Calculated properties

We ran DFT (r2SCAN) on the Pd₇Se₂ (113) surface [P2₁/c] and found that its work function is 5.0 eV.

When the ZrHfN₂IBr (001) surface [P2₁/m] is calculated with DFT (r2SCAN), the ionization potential (IP) is 6.4 eV.

We ran r2SCAN+rVV10 on MgRb₄O₃ [P2₁/c] and found that its formation energy from the elements is -1.6 eV per atom.

When the Ag₈C₃₁N₂₄S (1-11) surface [P1] is calculated with r2SCAN+D4, the surface energy γ is 0.3 J/m2.

We ran DFT (r2SCAN) on the AlZnCu₂Pt₄ (110) surface [Cmmm] and found that its surface energy γ is 1.6 J/m2.

We ran r2SCAN+rVV10, against HSE06's band edges on Hᵢ in As₂Se₃ [C2/m] and found that its donor transition level below the conduction band minimum is 0.35 eV, its acceptor energy level E_A measured from the top of the valence band is 0.71 eV, its deepest defect level measured from the nearest band edge is 0.35 eV and its E_f(H_i⁺, E_F = E_VBM) is 0.82 eV.

We ran DFT (r2SCAN) on Al₈Cu₆Ni [Pm-3m] and found that its bulk modulus is 133 GPa.

We ran r2SCAN+rVV10 on Al₅Ir₈MgK₂Ge₂ [I4/mmm] and found that its bulk modulus is 57 GPa.

When SnGe₂Si₇ [I-4m2] is calculated with DFT (r2SCAN), the modulus of elasticity in shear is 59 GPa and the elastic modulus is 143 GPa.

When the RhGeRuTe₃ (001) surface [P2₁] is calculated with r2SCAN+rVV10, the work function is 4.5 eV.

We ran r2SCAN+rVV10 on AlCd₂AgTe₄ [I-42m] and found that its total magnetic moment per atom is 0.0 μB per atom.

We ran DFT (r2SCAN) on the (210) surface of Ni4Ge3Si [P21/m] (no spin) and found that its surface energy γ is 1.5 J/m2.